DFT results

Formula  Symmetry  Case  Method  Average volume per atom [Å^3/atom]
AsSeBr  P21/m  -  DFT-LDA  25
Cd2Hg2ZnTe5 (cadmium mercury zinc telluride)  R3m  -  HSEsol  33
La3As2Sb  P-3m1  -  DFT (PBEsol)  30
CaSnS2 (calcium tin sulfide)  P4/nmm  input structure in space group P21/m  HSE06 hybrid DFT  24